DFT results

With HSE06, we obtain for Zr substituting for Ti (site 2 of 2) in Ti3NTe [Cmcm] (1 in 18) a DOS near EF (about ±0.4 eV) of 0.510 states/eV per atom. Calculations on a substitutional Sb impurity at the Pt site (site 4 of 4) in ordered PtS0.25Se1.75 [P3m1] (on 1 of 12 sublattice sites) with rVV10 yield a DOS near EF (about ±0.4 eV) of 0.267 states/eV per atom. With HSE06, we obtain for Ca4Fe4P4CN3 [I4mm] a DOS near EF (about ±0.4 eV) of 0.193 states/eV per atom and an energy of mixing ΔE_mix (reference states: CaFePN and CaFePC, both in space group P4/nmm) of 50.54 meV atom⁻¹. Calculations on MnFe6Ga [P-6m2] with OFR2 (remark: doubtful) yield a DOS near EF (about ±0.4 eV) of 0.928 states/eV per atom, a spin polarisation near the Fermi level of 5.08 % and a largest local spin magnetic moment μ_spin of 3.079 Bohr magnetons. Calculations on a neutral Au vacancy (site 2 of 3) in Zr4Au3In [P4/mmm] (periodic cell with 32 atoms) with r2SCAN yield a DOS near EF (about ±0.4 eV) of 0.948 states/eV per atom. With PBEsol+D3(BJ), we obtain for CaSb3 [C2/m] a DOS near EF (about ±0.4 eV) of 0.236 states/eV per atom. With r2SCAN, we obtain for Rh substituting for Co (6-fold site) in Nb3Mn2Co7 [C2/m] (1 in 21) a DOS near EF (about ±0.4 eV) of 0.982 states/eV per atom, a spin polarisation near the Fermi level of -16.83 %, a total spin moment per cell of 44.15 Bohr magnetons and a largest local spin magnetic moment μ_spin of 3.148 Bohr magnetons. Calculations on a neutral B interstitial in MoSi [P4/nmm] (periodic cell with 32 atoms) with HSE06 yield a DOS near EF (about ±0.4 eV) of 0.296 states/eV per atom. Calculations on Cu substituting for Mg in Mg2AuAg [P4/mmm] (1 in 16) with BLYP yield a DOS near EF (about ±0.4 eV) of 0.273 states/eV per atom. With LDA, we obtain for Hf substituting for W (site 2 of 3) in Ta2NbW3C6 [Cm] (1 in 6) a DOS near EF (about ±0.4 eV) of 0.548 states/eV per atom. With HSE06, we obtain for a neutral Zn vacancy in RhPt2Zn4 [I4/mmm] (28-atom cell) a DOS near EF (about ±0.4 eV) of 0.215 states/eV per atom. Calculations on a substitutional Cl impurity at the Se site (site 1 of 3) in Ag3BiSe4 [Pmn21] (on 1 of 16 sublattice sites) with r2SCAN+SOC yield a DOS near EF (about ±0.4 eV) of 0.484 states/eV per atom. Calculations on Hf4Co7Ge6 [Im-3m] with r2SCAN+rVV10 yield a DOS near EF (about ±0.4 eV) of 0.485 states/eV per atom. With PBEsol, we obtain for a neutral C vacancy in Si3CSn2 [Cm] (36-atom cell) a DOS near EF (about ±0.4 eV) of 0.180 states/eV per atom. With r2SCAN+SOC, we obtain for RuCu4Al10 [I4/mmm] a DOS near EF (about ±0.4 eV) of 0.353 states/eV per atom. Calculations on a neutral Au vacancy (9-fold site) in Au2Al [Cmc21] (periodic cell with 36 atoms) with r2SCAN yield a DOS near EF (about ±0.4 eV) of 0.278 states/eV per atom.